DFT results

Within HSE06, Rb4MgCdSn2 (C2/m) is found to have a computed smallest direct gap of 0.79 eV, a computed E$_{g}$ (with SOC) of 0.54 eV and a computed minimum direct band gap with spin-orbit coupling of 0.80 eV.
Within HSE06, C$_{24}$H$_{18}$CuN$_{2}$O$_{8}$ (P$\bar{1}$, triclinic) is found to have a computed smallest direct gap of 2.37 eV.
Within HSE06, NaTlW$_{2}$O$_{8}$ (P2/c, monoclinic) is found to have a computed smallest direct gap of 3.94 eV, a computed E$_{g}$ (with SOC) of 3.91 eV and a computed minimum direct band gap with spin-orbit coupling of 3.94 eV.
Within HSE06, CN (Pnnm, orthorhombic) is found to have a computed smallest direct gap of 6.07 eV and a computed E$_{g}$ (with SOC) of 5.22 eV.
Within HSE06, Rb2GeF6 (P-3m1) is found to have a computed smallest direct gap of 8.70 eV and a computed E$_{g}$ (with SOC) of 8.68 eV.
Within HSE06, PrNdGeI$_{2}$ (P3m1, trigonal) (remark: 4f levels left out) is found to have a computed smallest direct gap of 0.69 eV.
LiTlI$_{4}$ (I$\bar{4}$, tetragonal) was studied in r²SCAN+rVV10, where its computed smallest direct gap equals 1.57 eV and its computed E$_{g}$ (with SOC) equals 1.25 eV.
Within HSE06, Rb2LiPa2Se6 (C2/m) is found to have a computed smallest direct gap of 1.07 eV.